Relaxed structures from a DFT study of H on As's site in Al4Sb3As (P-43m)

They can include metastable forms and reference structures, such as a clean host or a free molecule. Learned potentials proposed many of the starting structures, and made any amorphous part.

A periodic cell (Al48As11HSb36, charge +2), relaxed in r2SCAN+rVV10:
96
Lattice="6.0351 12.0703 6.0351 6.0351 6.0351 -12.0703 -6.0351 12.0703 -6.0351" pbc="T T T"
Sb 0.078 15.022 -15.04
Al 1.433 16.671 -13.464
Sb 3.025 15.083 -12.068
Sb 3.024 21.109 -12.071
Sb 2.977 9.092 -12.012
As -0.011 12.066 -12.04
As 0.001 18.095 -12.029
Al 4.609 10.681 -10.643
Al 1.452 13.522 -10.622
Al -1.452 16.636 -10.607
Al 4.588 16.66 -10.62
Al 1.458 19.558 -10.608
Al 4.593 22.684 -10.625
Sb 3.023 12.068 -9.055
Sb 6.032 15.079 -9.054
Sb 3.018 18.095 -9.054
Sb 0.003 21.115 -9.052
Sb 6.041 21.11 -9.053
Sb 3.025 24.13 -9.056
Sb 2.98 6.085 -9.016
Sb 5.979 9.089 -9.011
Sb 0.013 15.081 -9.046
Al 1.463 10.609 -7.493
Al -1.41 13.472 -7.51
Al 4.585 13.517 -7.481
Al 1.454 16.658 -7.479
Al 7.427 16.672 -7.47
Al 4.57 19.558 -7.496
Al 1.454 22.681 -7.493
Al 7.444 22.721 -7.487
Al 4.58 25.551 -7.457
Al 4.606 7.459 -7.428
Al 7.497 10.648 -7.449
Sb 9.002 15.017 -6.115
Sb -2.951 15.132 -6.113
As -0.004 6.054 -6.043
Sb 3.023 9.042 -6.032
As 0.027 12.055 -6.044
As 6.013 12.057 -6.027
Sb 3.017 15.078 -6.037
As 0.025 18.121 -6.039
As 5.995 18.098 -6.038
Sb 3.024 21.123 -6.04
Sb 3.027 27.155 -6.046
Al 1.454 7.478 -4.588
Al -1.408 10.589 -4.633
Al 4.582 10.609 -4.576
Al 1.458 13.511 -4.592
Al 7.453 13.48 -4.577
Al 4.571 16.642 -4.582
Al -1.4 16.688 -4.59
Al 7.426 19.53 -4.61
Al 1.465 19.56 -4.589
Al 4.575 22.681 -4.577
Al -4.174 13.898 -4.208
Al 10.245 16.242 -4.213
Sb 0.084 3.063 -3.085
Sb 3.028 6.033 -3.017
Sb 0.016 9.048 -3.02
Sb -2.956 11.984 -2.977
Sb 3.019 12.065 -3.018
Sb 0.008 15.075 -3.026
Sb 6.041 15.084 -3.021
Sb -3.014 18.093 -3.026
Sb 3.017 18.097 -3.02
Sb 0.028 21.121 -3.007
Sb 6.039 21.117 -3.02
Sb 3.008 24.12 -3.003
Al -1.452 7.5 -1.468
Al 1.457 10.622 -1.45
Al 4.593 13.512 -1.461
Al 1.457 16.645 -1.459
Al -1.402 19.516 -1.477
Al 4.585 19.551 -1.467
Al 1.435 4.643 -1.436
Al 4.598 7.481 -1.448
Al -1.414 13.519 -1.429
Al 7.45 16.645 -1.419
Al 1.429 22.704 -1.415
H 0.494 23.64 -0.464
As 0.004 6.077 -0.004
Sb 3.028 9.049 -0.008
As 0.004 12.052 -0.001
As 6.047 12.065 -0.024
Sb 3.027 15.073 -0.006
As 0.009 18.076 -0.006
Sb 3.023 21.116 -0.019
Al 4.645 10.589 1.411
Al 1.428 13.52 1.416
Al 7.516 13.473 1.41
Al 4.582 16.682 1.41
Al 1.477 19.516 1.403
Al 1.467 7.5 1.452
Sb 2.981 11.98 2.953
Sb 3.023 18.091 3.021
Al 4.194 13.911 4.159

A periodic cell (Al24As5HSb18, charge +2), relaxed in r2SCAN+rVV10 with forces of up to 0.11 eV/Å left:
48
Lattice="-6.0351 -6.0351 6.0351 -6.0351 6.0351 6.0351 -6.0351 0 -12.0703" pbc="T T T"
Al -10.619 -1.43 -7.477
Al -7.43 1.368 -7.472
Sb -8.951 -2.956 -6.112
As -12.021 0.027 -6.052
As -5.958 -0.006 -6.04
Sb -8.939 2.961 -5.972
Al -13.429 -1.416 -4.636
Al -7.423 -1.399 -4.59
Al -10.621 1.459 -4.57
Al -4.568 1.469 -4.589
Al -10.14 -4.161 -4.161
Sb -14.982 0.055 -3.063
Sb -12.078 3.124 -3.124
Sb -12.09 -2.973 -2.957
Sb -3.063 -0.083 -3.044
Sb -9.038 0.006 -3.029
Al -16.194 -1.896 -1.878
Al -7.472 1.444 -1.454
Al -13.406 1.487 -1.483
Al -10.615 4.56 -1.453
Al -4.624 -1.49 -1.428
Al -10.568 -1.418 -1.41
Sb -9.016 -3.026 0.011
As -6.041 -0.02 -0.009
As -11.996 0.063 -0.008
Sb -9.027 3.017 -0.012
H -0.827 -0.276 0.275
Al -1.514 -1.337 1.341
Al -13.409 -1.402 1.409
Al -7.467 4.618 1.397
Al -7.467 -1.456 1.465
Al -4.636 1.399 1.465
Al -10.568 1.475 1.479
Sb -12.051 -3.016 3.018
Sb -9.025 -0.009 3.036
Sb -3.03 0.002 3.026
Sb -12.074 3.011 3.009
Sb -6.122 2.987 2.994
Sb -5.998 -3.047 3.054
Sb -14.988 -0.075 3.068
Al -7.793 -4.386 4.395
Al -10.615 -1.44 4.582
Al -13.464 1.45 4.621
Al -7.506 1.434 4.637
As -12.031 0.003 6.047
Sb -9.102 -2.981 6.135
Sb -9.077 3.012 6.053
Al -10.62 1.43 7.487

A periodic cell (Al24As5HSb18), relaxed in r2SCAN+rVV10 with forces of up to 0.18 eV/Å left:
48
Lattice="-6.0351 -6.0351 6.0351 -6.0351 6.0351 6.0351 -6.0351 0 -12.0703" pbc="T T T"
Al -7.071 -0.98 -10.505
Sb -9.04 -0.016 -8.976
Al -10.571 -1.476 -7.39
Al -7.566 1.511 -7.403
As -6.145 -0.052 -6.021
As -12.029 0.037 -6.049
Sb -9.116 3.11 -5.99
Sb -9.301 -3.264 -5.888
Al -7.612 -1.559 -4.576
Al -13.404 -1.441 -4.605
Al -4.683 1.43 -4.624
Al -11.08 -4.997 -4.473
Al -10.659 1.506 -4.541
Sb -3.064 -0.056 -3.114
Sb -14.979 0.026 -3.12
Sb -12.085 -3.035 -2.953
Sb -6.029 -3.006 -2.993
Sb -9.082 0.009 -3.016
Sb -12.102 3.069 -2.95
Al -7.491 1.455 -1.46
Al -4.54 -1.471 -1.41
Al -10.642 -1.424 -1.421
Al -13.585 1.492 -1.404
Al -10.615 4.567 -1.373
Sb -9.082 -3.001 0.037
As -12.092 0.035 0.019
As -6.029 -0.003 -0.037
Sb -9.02 3.013 0.043
Al -7.484 -1.404 1.449
Al -7.393 4.611 1.407
Al -13.545 -1.392 1.491
Al -10.62 1.448 1.479
Al -4.576 1.36 1.462
Sb -12.077 -2.992 3.025
Sb -5.914 -2.957 2.95
Sb -5.992 2.995 2.953
Sb -15.136 0.011 3.08
Sb -9.025 0.041 3.072
Al -7.828 -4.213 4.163
Al -10.62 -1.423 4.601
Al -13.539 1.486 4.601
Al -7.451 1.537 4.623
As -12.006 0.093 6.033
Sb -9.06 -3.001 6.102
Sb -8.782 3.291 6.128
Al -10.445 1.55 7.404
Al -10.538 -1.429 10.441
H -11.49 -0.367 11.153

A periodic cell (Al24As5HSb18, charge -2), relaxed in r2SCAN+rVV10 with forces of up to 0.11 eV/Å left:
48
Lattice="-6.0351 -6.0351 6.0351 -6.0351 6.0351 6.0351 -6.0351 0 -12.0703" pbc="T T T"
Al -10.568 -1.424 -7.505
Al -7.576 1.545 -7.547
Al -11.306 5.226 -6.424
Sb -8.983 -3.003 -6.058
As -6.087 0.059 -6.088
Sb -9.202 3.156 -6.084
As -12.054 0.003 -6.039
Al -10.475 -4.826 -4.819
Al -7.452 -1.434 -4.606
Al -4.611 1.433 -4.632
Al -10.576 1.46 -4.597
Al -13.514 -1.404 -4.528
Sb -11.992 -3.154 -3.173
Sb -3.081 -0.048 -3.085
Sb -9.039 -0.025 -3.018
Sb -12.076 2.947 -2.986
Sb -6.011 2.99 -3.013
Sb -15.197 -0.175 -2.823
Al -10.635 -1.533 -1.514
Al -13.529 1.368 -1.477
Al -10.648 4.595 -1.467
Al -4.578 -1.457 -1.385
Al -7.492 1.449 -1.449
Sb -9.031 -3.029 -0.009
As -12.065 -0.078 -0.006
As -6.017 0.08 0.033
Sb -9.074 3.009 0.009
Al -13.53 -1.525 1.447
Al -7.466 -1.41 1.408
Al -10.629 1.399 1.438
Al -7.449 4.494 1.502
Al -4.588 1.552 1.584
Sb -5.982 -2.963 2.932
Sb -2.927 -0.057 2.909
Sb -9.037 -0.011 3.021
Sb -12.058 3.012 3.028
Sb -15.016 -0.019 3.055
Sb -5.947 3.218 3.269
Al -7.567 -4.493 4.356
Al -10.601 -1.47 4.608
Al -13.47 1.412 4.626
Al -7.457 1.477 4.567
H -6.455 -5.556 4.952
Sb -9.01 -3.029 6.055
As -12.059 -0.056 6.084
Sb -9.091 2.934 6.075
Al -7.291 4.493 7.29
Al -10.549 1.331 7.565

A periodic cell (Al24As5HSb18, charge -1, atomic moments summing to 0.3 μB), relaxed in r2SCAN+rVV10:
48
Lattice="-6.0351 -6.0351 6.0351 -6.0351 6.0351 6.0351 -6.0351 0 -12.0703" pbc="T T T"
Al -7.127 -1.013 -10.542
Sb -9.072 -0.029 -8.97
Al -10.624 -1.509 -7.412
Al -7.589 1.509 -7.418
As -12.068 0.003 -6.014
As -6.153 -0.047 -6.013
Sb -9.161 3.148 -6.023
Sb -9.277 -3.268 -5.92
Al -10.996 -5.127 -4.589
Al -7.612 -1.568 -4.582
Al -13.475 -1.518 -4.591
Al -4.671 1.427 -4.623
Al -10.659 1.501 -4.559
Sb -3.073 -0.03 -3.124
Sb -12.062 -3.131 -3.02
Sb -6.039 -3.023 -2.985
Sb -9.091 -0.002 -3.022
Sb -6.036 3.022 -3.003
Sb -12.107 3.065 -2.963
Al -10.654 -1.48 -1.461
Al -7.483 1.424 -1.454
Al -4.54 -1.449 -1.428
Al -13.572 1.463 -1.426
Al -10.624 4.556 -1.367
Sb -9.072 -3.014 0.023
As -12.094 -0.01 0.011
As -6.016 0.013 0.01
Sb -9.028 2.976 0.04
Al -7.43 4.577 1.438
Al -13.554 -1.432 1.5
Al -7.486 -1.418 1.456
Al -10.63 1.419 1.481
Al -4.55 1.448 1.496
Sb -6.001 -3.001 2.969
Sb -15.114 -0.01 3.102
Sb -9.025 0.028 3.078
Sb -5.961 3.094 3.066
Al -7.419 -4.721 4.4
Al -10.558 -1.499 4.622
Al -13.506 1.44 4.629
Al -7.443 1.526 4.625
Sb -8.944 -3.147 5.997
As -11.978 0.024 6.056
Sb -8.818 3.262 6.115
Al -10.472 1.558 7.442
Sb -9.007 -0.012 8.999
Al -10.738 -1.132 10.688
H -12.198 0.119 10.769

A periodic cell (Al24As5HSb18, charge +1, atomic moments summing to 0.3 μB), relaxed in r2SCAN+rVV10 with forces of up to 0.17 eV/Å left:
48
Lattice="-6.0351 -6.0351 6.0351 -6.0351 6.0351 6.0351 -6.0351 0 -12.0703" pbc="T T T"
Al -7.504 1.41 -7.49
Sb -8.991 -2.963 -6.127
As -6.029 0.01 -6.062
Sb -9.021 3.006 -6.053
Al -7.46 -1.415 -4.594
Al -10.608 1.481 -4.589
Al -4.613 1.46 -4.616
Al -10.231 -4.224 -4.239
Sb -3.082 -0.071 -3.073
Sb -12.076 3.064 -3.064
Sb -12.124 -2.979 -2.989
Sb -6.044 -3.01 -3.021
Sb -15.063 0.003 -3.025
Sb -9.061 0.005 -3.032
Al -13.468 1.444 -1.498
Al -7.499 1.46 -1.466
Al -4.627 -1.454 -1.413
Al -16.606 -1.433 -1.431
Al -10.615 -1.417 -1.431
Al -10.642 4.571 -1.438
H -17.486 -0.511 -0.444
Sb -9.057 -3.013 -0.004
As -12.054 0.032 0.003
As -6.052 0.033 -0.011
Sb -9.05 3.022 -0.001
Al -13.475 -1.46 1.402
Al -7.493 -1.417 1.423
Al -1.461 -1.381 1.408
Al -7.454 4.577 1.43
Al -4.631 1.439 1.484
Al -10.609 1.462 1.46
Sb -12.065 -3.011 3.017
Sb -5.982 -2.98 2.981
Sb -9.049 0.008 3.025
Sb -3.048 -0.012 3.017
Sb -6.026 3.051 3.045
Sb -15.028 -0.072 3.054
Al -7.883 -4.225 4.229
Al -10.651 -1.408 4.585
Al -4.627 -1.387 4.613
Al -13.502 1.463 4.604
Al -7.499 1.483 4.581
As -12.076 0.021 6.048
As -6.042 0.057 6.037
Sb -9.059 3.036 6.042
Sb -9.12 -2.956 6.112
Al -7.456 -1.387 7.457
Al -10.594 1.43 7.471

A periodic cell (Al24As5HSb18, charge +2), relaxed in r2SCAN+rVV10 with forces of up to 0.17 eV/Å left:
48
Lattice="-6.0351 -6.0351 6.0351 -6.0351 6.0351 6.0351 -6.0351 0 -12.0703" pbc="T T T"
Al -7.485 1.384 -7.461
Sb -9.003 -2.966 -6.106
As -6.016 -0.005 -6.036
Sb -8.996 2.967 -5.95
Al -7.458 -1.422 -4.578
Al -4.605 1.46 -4.61
Al -10.654 1.443 -4.547
Al -10.214 -4.176 -4.165
Sb -3.077 -0.075 -3.059
Sb -15.034 0.061 -3.065
Sb -12.147 -2.966 -2.954
Sb -6.052 -3.02 -3.01
Sb -9.057 -0.003 -3.022
Sb -12.098 3.05 -3.034
Al -7.501 1.47 -1.474
Al -4.622 -1.48 -1.419
Al -10.605 -1.422 -1.417
Al -13.459 1.446 -1.44
Al -10.647 4.553 -1.423
Sb -9.05 -3.012 0.012
As -12.03 0.035 0.014
As -6.058 0.001 -0.038
Sb -9.051 3.011 0
H -0.553 -0.44 0.447
Al -13.456 -1.409 1.429
Al -7.484 -1.421 1.426
Al -1.459 -1.412 1.419
Al -4.632 1.378 1.447
Al -7.484 4.613 1.39
Al -10.609 1.473 1.477
Sb -12.068 -3.01 3.005
Sb -5.979 -2.986 2.987
Sb -9.057 -0.008 3.014
Sb -3.027 -0.012 3.018
Sb -6.13 2.972 2.963
Sb -15.043 -0.076 3.079
Al -7.897 -4.206 4.221
Al -4.176 4.151 4.176
Al -10.648 -1.424 4.573
Al -4.603 -1.403 4.599
Al -7.531 1.436 4.612
Al -13.504 1.46 4.617
As -12.074 0.016 6.025
As -6.024 0.038 6.02
Sb -9.135 -2.966 6.126
Sb -9.058 3.024 6.053
Al -7.436 -1.407 7.431
Al -10.634 1.439 7.444

A periodic cell (Al24As5HSb18, charge +2), relaxed in HSE06:
48
Lattice="-6.0351 -6.0351 6.0351 -6.0351 6.0351 6.0351 -6.0351 0 -12.0703" pbc="T T T"
Al -7.489 1.452 -7.442
Sb -8.976 -2.961 -6.114
Sb -9.065 3.048 -6.057
As -6.042 0.025 -6.025
Al -7.459 -1.421 -4.572
Al -10.579 1.444 -4.618
Al -4.599 1.476 -4.606
Al -10.172 -4.157 -4.162
Sb -3.069 -0.075 -3.088
Sb -12.129 -2.964 -2.966
Sb -6.037 -3.015 -3.017
Sb -15.073 -0.011 -3.018
Sb -9.062 -0.006 -3.024
Sb -11.985 2.966 -2.963
Al -7.512 1.473 -1.48
Al -10.611 -1.419 -1.415
Al -4.648 -1.42 -1.441
Al -13.481 1.384 -1.44
Al -10.635 4.619 -1.395
Sb -9.048 -3.016 -0.006
As -12.049 0.005 0.041
As -6.076 0.027 -0.027
Sb -9.066 3.02 -0.006
Al -13.487 -1.479 1.423
Al -7.5 -1.422 1.418
Al -4.641 1.433 1.423
Al -7.461 4.549 1.418
Al -10.603 1.465 1.47
Sb -5.954 -2.962 2.942
Sb -12.064 -3.016 3.02
Sb -9.049 -0.004 3.02
Sb -6.018 3.022 3.005
Sb -15.017 -0.07 3.073
Sb -3.079 0.056 3.065
Al -7.884 -4.182 4.15
Al -7.455 1.439 4.544
Al -10.64 -1.427 4.576
Al -4.634 -1.413 4.635
Al -13.491 1.463 4.613
Sb -9.105 2.969 5.949
As -12.079 -0.008 6.039
As -6.048 0.033 6.048
Sb -9.097 -2.977 6.092
Al -7.472 -1.409 7.47
Al -10.607 1.388 7.463
Al -7.914 4.133 7.913
Al -10.639 -1.423 10.607
H -11.599 -0.46 11.499

A periodic cell (Al24As5HSb18, charge +1, net moment 1 μB), relaxed in HSE06:
48
Lattice="-6.0351 -6.0351 6.0351 -6.0351 6.0351 6.0351 -6.0351 0 -12.0703" pbc="T T T"
Al -7.512 1.399 -7.474
Sb -8.992 -2.976 -6.125
Sb -9.033 3.005 -6.055
As -6.031 -0.002 -6.046
Al -7.475 -1.428 -4.588
Al -10.616 1.477 -4.59
Al -4.61 1.458 -4.6
Al -10.214 -4.212 -4.207
Sb -3.093 -0.091 -3.067
Sb -12.09 3.06 -3.069
Sb -12.135 -2.992 -2.976
Sb -6.059 -3.027 -3.025
Sb -15.048 -0.018 -3.044
Sb -9.074 -0.005 -3.031
Sb -6.04 3.007 -3.009
Al -16.602 -1.453 -1.474
Al -13.474 1.429 -1.501
Al -7.51 1.44 -1.458
Al -4.644 -1.478 -1.422
Al -10.617 -1.436 -1.428
Al -10.655 4.561 -1.441
H -17.481 -0.454 -0.541
Sb -9.059 -3.029 0
As -12.06 0.015 0.006
As -6.066 -0.001 0
Sb -9.068 3.008 -0.007
Al -13.485 -1.478 1.41
Al -7.503 -1.456 1.449
Al -1.538 -1.418 1.438
Al -7.476 4.552 1.429
Al -10.615 1.45 1.463
Al -4.648 1.423 1.485
Sb -5.997 -3.024 3.005
Sb -9.056 -0.009 3.027
Sb -3.075 -0.016 3.039
Sb -6.044 3.029 3.035
Sb -15.025 -0.085 3.067
Al -7.848 -4.317 4.302
Al -10.645 -1.439 4.583
Al -4.64 -1.42 4.618
Al -13.501 1.447 4.613
Al -7.507 1.467 4.583
As -6.047 0.041 6.038
Sb -9.088 3.012 6.036
Sb -9.125 -2.985 6.118
As -12.079 -0.01 6.052
Al -7.457 -1.415 7.451
Al -10.604 1.408 7.48

A periodic cell (Al24As5HSb18), relaxed in HSE06:
48
Lattice="-6.0351 -6.0351 6.0351 -6.0351 6.0351 6.0351 -6.0351 0 -12.0703" pbc="T T T"
Al -7.41 1.451 -7.603
Al -10.648 -1.521 -7.445
Sb -8.948 -3.042 -6.106
As -6.004 -0.006 -6.096
Sb -8.927 3.03 -6.109
As -12.059 0.001 -6.034
Al -10.425 -4.999 -5.032
Al -10.554 1.499 -4.673
Al -13.43 -1.517 -4.571
Al -7.456 -1.446 -4.627
Al -4.58 1.443 -4.617
Sb -11.891 -3.282 -3.304
Sb -12.028 3.213 -3.251
Sb -9.034 0.016 -3.069
Sb -3.102 -0.067 -3.027
Sb -14.968 -0.022 -3.018
Al -10.584 -1.567 -1.609
Al -13.392 1.551 -1.612
Al -10.556 4.615 -1.525
Al -4.67 -1.468 -1.426
Al -7.473 1.421 -1.434
Al -16.482 -1.036 -1.058
As -12.003 -0.025 -0.141
Sb -9.032 -3.034 -0.023
H -1.383 -0.012 0.04
Sb -9.032 3.024 -0.019
As -6.054 0.007 0.111
Al -1.704 -1.32 1.327
Al -13.404 -1.48 1.413
Al -10.588 1.408 1.39
Al -7.488 -1.538 1.538
Al -7.471 4.559 1.507
Al -4.695 1.578 1.622
Sb -12.015 -3.042 3.033
Sb -14.977 -0.022 2.956
Sb -9.02 0.02 3.036
Sb -12.068 2.99 2.974
Sb -3.128 0.021 3.065
Sb -6.11 -3.207 3.205
Sb -5.978 3.279 3.302
Al -10.608 -1.432 4.598
Al -13.492 1.439 4.569
Al -7.468 1.503 4.616
Al -7.747 -4.74 4.759
Sb -9.171 2.968 6.048
Sb -9.13 -2.99 6.138
As -12.081 -0.019 6.064
Al -10.637 1.376 7.582

A periodic cell (Al24As5HSb18, charge -1, net moment 1 μB), relaxed in HSE06:
48
Lattice="-6.0351 -6.0351 6.0351 -6.0351 6.0351 6.0351 -6.0351 0 -12.0703" pbc="T T T"
Sb -9.037 -0.045 -9.025
Al -7.443 1.426 -7.517
Al -10.591 -1.513 -7.449
Sb -9.246 -3.264 -5.965
As -6.062 -0.092 -6.036
As -12.066 -0.038 -6.03
Sb -8.981 2.952 -6.005
Al -11.117 -5.383 -5.124
Al -7.577 -1.596 -4.622
Al -13.485 -1.511 -4.554
Al -10.603 1.406 -4.58
Al -4.609 1.383 -4.588
Al -13.268 4.715 -4.492
Sb -11.998 -3.289 -3.248
Sb -9.049 -0.071 -3.017
Sb -15.058 -0.034 -3.01
Sb -2.991 0.003 -2.981
Sb -12.016 2.961 -2.952
Sb -6.019 2.991 -3.011
Al -10.675 -1.6 -1.573
Al -7.482 1.427 -1.452
Al -4.547 -1.477 -1.41
Al -13.548 1.438 -1.423
Al -10.54 4.564 -1.44
Al -16.546 -1.278 -1.158
Sb -9.094 -3.055 -0.024
As -12.071 -0.086 -0.045
As -6.013 0.024 0.012
Sb -9.005 2.998 0.052
Al -7.514 -1.428 1.39
Al -10.627 1.395 1.423
Al -13.521 -1.471 1.494
Al -4.583 1.479 1.541
Al -7.422 4.577 1.514
Sb -6.02 -2.944 2.93
Sb -15.19 0.018 2.905
Sb -9.034 0.012 3.035
Sb -12.06 2.987 3.02
Sb -5.94 3.134 3.189
Al -7.585 -4.331 4.514
Al -13.592 1.415 4.521
Al -10.671 -1.404 4.588
Al -7.455 1.481 4.619
H -6.525 -4.949 5.619
As -12.096 0.04 6.04
Sb -9.154 -2.93 6.072
Sb -8.919 3.109 6.126
Al -10.566 1.466 7.484

A periodic cell (Al24As5HSb18, charge -2), relaxed in HSE06:
48
Lattice="-6.0351 -6.0351 6.0351 -6.0351 6.0351 6.0351 -6.0351 0 -12.0703" pbc="T T T"
Al -7.237 -1.226 -10.47
Sb -9.085 -0.034 -8.97
Al -7.431 1.45 -7.527
Al -10.579 -1.516 -7.406
As -6.054 -0.08 -6.05
As -12.057 -0.023 -6.02
Sb -8.968 2.956 -6.021
Sb -9.262 -3.274 -5.912
Al -11.259 -5.629 -5.214
Al -7.583 -1.585 -4.657
Al -10.604 1.441 -4.57
Al -4.613 1.392 -4.605
Al -13.439 -1.511 -4.54
Sb -11.95 -3.288 -3.246
Sb -15.012 -0.022 -3.057
Sb -9.053 -0.069 -3.019
Sb -3.009 -0.004 -3.005
Sb -6.012 2.991 -3.004
Sb -12.051 2.961 -2.936
Al -10.704 -1.582 -1.564
Al -7.483 1.419 -1.453
Al -4.545 -1.485 -1.405
Al -13.561 1.46 -1.399
Al -10.543 4.552 -1.448
Al -16.482 -1.214 -1.187
Sb -9.09 -3.039 -0.03
As -12.086 -0.073 -0.021
As -6.007 0.027 0.014
Sb -9.004 2.989 0.056
Al -7.504 -1.426 1.402
Al -10.633 1.396 1.44
Al -13.535 -1.471 1.508
Al -7.415 4.57 1.512
Al -4.583 1.484 1.553
Sb -6.009 -2.941 2.943
Sb -15.229 0.022 2.881
Sb -12.077 2.997 3.02
Sb -9.022 0.024 3.052
Sb -5.914 3.157 3.193
Al -7.589 -4.358 4.486
Al -13.613 1.402 4.503
Al -10.65 -1.416 4.603
Al -7.441 1.514 4.637
H -6.528 -5.074 5.514
As -12.094 0.042 6.033
Sb -9.118 -2.945 6.083
Sb -8.906 3.144 6.155
Al -10.554 1.478 7.473

A periodic cell (Al24As5HSb18, charge -4), relaxed in HSE06 with forces of up to 0.11 eV/Å left:
48
Lattice="-6.0351 -6.0351 6.0351 -6.0351 6.0351 6.0351 -6.0351 0 -12.0703" pbc="T T T"
Al -7.227 -0.965 -10.855
Al -7.557 1.501 -7.518
As -6.087 -0.028 -6.07
Sb -9.16 3.121 -6.117
Sb -9.166 -3.19 -5.94
Al -11.049 -5.195 -4.974
Al -7.538 -1.538 -4.655
Al -4.578 1.373 -4.6
Al -10.645 1.494 -4.612
Sb -11.981 -3.172 -3.112
Sb -9.078 -0.032 -3.053
Sb -12.154 3.099 -3.113
Sb -15.064 -0.071 -3.035
Sb -2.966 0.034 -2.998
Sb -6.02 2.988 -3.032
Al -10.677 -1.521 -1.497
Al -4.52 -1.477 -1.475
Al -7.476 1.392 -1.462
Al -13.553 1.494 -1.501
Al -10.621 4.552 -1.501
Sb -9.05 -3.03 -0.006
As -12.097 -0.022 -0.023
As -6.002 -0.022 0.013
Sb -9.049 2.978 -0.007
Al -10.621 1.394 1.45
Al -13.58 -1.475 1.464
Al -7.42 -1.522 1.486
Al -4.547 1.497 1.491
Al -7.479 4.551 1.488
Sb -3.041 -0.069 3.029
Sb -15.134 0.037 2.984
Sb -9.021 -0.031 3.04
Sb -12.079 2.988 3.02
Sb -6.12 -3.177 3.1
Sb -5.949 3.1 3.103
Al -4.585 -1.563 4.581
Al -10.562 -1.535 4.642
Al -13.521 1.373 4.588
Al -7.456 1.493 4.603
Al -7.059 -5.197 4.968
Sb -8.934 -3.185 5.929
H -6.041 -4.291 6.035
As -6.034 -0.048 6.031
As -12.016 -0.027 6.059
Sb -8.943 3.118 6.108
Al -7.483 -1.559 7.482
Al -10.543 1.498 7.509
Al -10.88 -0.964 10.85

A periodic cell (Al24As5HSb18, charge -3, net moment 1 μB), relaxed in HSE06:
48
Lattice="-6.0351 -6.0351 6.0351 -6.0351 6.0351 6.0351 -6.0351 0 -12.0703" pbc="T T T"
Al -7.503 1.459 -7.548
As -6.05 -0.039 -6.066
Sb -9.081 3.056 -6.115
H -12.077 -4.263 -6.025
Sb -9.101 -3.138 -6.007
Al -10.881 -5.084 -5.09
Al -13.5 -1.551 -4.575
Al -7.52 -1.515 -4.637
Al -4.561 1.375 -4.573
Al -10.629 1.483 -4.625
Sb -11.955 -3.199 -3.152
Sb -12.14 3.145 -3.188
Sb -15.052 -0.068 -3.024
Sb -9.075 -0.027 -3.043
Sb -6.017 2.982 -3.021
Sb -2.968 0.014 -2.946
Al -13.513 1.515 -1.554
Al -10.663 -1.541 -1.511
Al -4.564 -1.486 -1.455
Al -10.614 4.554 -1.523
Al -7.478 1.394 -1.442
Al -16.762 -1.028 -1.131
As -12.085 -0.02 -0.057
Sb -9.051 -3.046 -0.004
As -6.016 -0.02 0.05
Sb -9.052 2.992 -0.007
Al -1.348 -1.037 1.122
Al -13.539 -1.488 1.444
Al -10.621 1.394 1.432
Al -7.435 -1.544 1.504
Al -4.586 1.519 1.543
Al -7.489 4.554 1.51
Sb -15.132 0.016 2.933
Sb -3.049 -0.067 3.014
Sb -9.025 -0.028 3.031
Sb -12.085 2.982 3.01
Sb -6.14 -3.205 3.143
Sb -5.965 3.146 3.176
Al -4.6 -1.552 4.566
Al -10.58 -1.515 4.627
Al -13.541 1.378 4.563
Al -7.471 1.481 4.613
Al -7.211 -5.09 5.08
Sb -8.993 -3.137 5.994
As -6.033 -0.048 6.031
As -12.054 -0.039 6.054
Sb -9.026 3.051 6.101
Al -10.598 1.454 7.536

A periodic cell (Al24As5HSb18, charge +2), relaxed in DD-RSH-CAM:
48
Lattice="-6.0351 -6.0351 6.0351 -6.0351 6.0351 6.0351 -6.0351 0 -12.0703" pbc="T T T"
Al -7.489 1.452 -7.44
Sb -8.976 -2.963 -6.118
Sb -9.068 3.051 -6.06
As -6.042 0.026 -6.023
Al -7.46 -1.422 -4.574
Al -10.579 1.444 -4.62
Al -4.598 1.475 -4.605
Al -10.178 -4.163 -4.168
Sb -3.067 -0.078 -3.087
Sb -12.132 -2.966 -2.968
Sb -6.038 -3.015 -3.017
Sb -15.075 -0.013 -3.015
Sb -9.062 -0.007 -3.024
Sb -11.981 2.967 -2.964
Al -7.512 1.473 -1.48
Al -10.613 -1.42 -1.415
Al -4.649 -1.418 -1.439
Al -13.479 1.383 -1.441
Al -10.637 4.621 -1.394
Sb -9.048 -3.016 -0.006
As -12.048 0.005 0.042
As -6.078 0.028 -0.026
Sb -9.066 3.02 -0.007
Al -13.487 -1.48 1.421
Al -7.499 -1.423 1.419
Al -4.642 1.432 1.423
Al -7.46 4.549 1.417
Al -10.604 1.464 1.47
Sb -5.95 -2.964 2.943
Sb -12.063 -3.015 3.02
Sb -9.049 -0.005 3.021
Sb -6.015 3.024 3.008
Sb -15.018 -0.074 3.071
Sb -3.078 0.058 3.064
Al -7.876 -4.189 4.157
Al -7.453 1.438 4.544
Al -10.639 -1.428 4.578
Al -4.634 -1.411 4.635
Al -13.491 1.462 4.613
Sb -9.104 2.97 5.946
As -12.079 -0.008 6.039
As -6.048 0.034 6.048
Sb -9.095 -2.979 6.094
Al -7.472 -1.408 7.47
Al -10.606 1.387 7.461
Al -7.909 4.139 7.908
Al -10.647 -1.415 10.615
H -11.605 -0.455 11.503
